Calculated properties

Ni$_2$TiGa [P6$_3$/mmc] / DFT-r2SCAN / ħω_p 3.41 eV / Fermi velocity v$_F$ (rms) 4.52 ×10⁵ m/s / ρ$_{0λ}$ product 19.7 ×10⁻¹⁶ Ω m² / ω$_p$,min 2.21 eV / ω$_p$,max 5.02 eV / resistivity–mean free path product along the best axis 9.39 ×10⁻¹⁶ Ω m²
Sc$_4$Pd$_2$CuAu [R$\bar{3}$m] / DFT-r2SCAN / imaginary dielectric function ε$_2$ (interband only) at 0.5 eV 41 / imaginary dielectric function ε$_2$ (interband only) at 0.75 eV 16 / imaginary dielectric function ε$_2$ (interband only) at 1 eV 8.9 / imaginary dielectric function ε$_2$ (interband only) at 1.25 eV 6.5 / imaginary dielectric function ε$_2$ (interband only) at 1.5 eV 7.0 / imaginary dielectric function ε$_2$ (interband only) at 2 eV 4.8
C12H16O6 [P-1] / r2SCAN+rVV10 / effective electron mass at 7° to the a direction 5.3 mₑ / electron mass 24° off the [11$\bar{1}$] direction 16 mₑ / electron effective mass m$_e$* at 19° from the (001) normal 36 mₑ
Zr$_3$Ti$_3$N [Fd$\bar{3}$m] / DFT-r2SCAN / shortest Zr–N bond length 2.32 angstrom / shortest Ti–Ti bond length 2.70 angstrom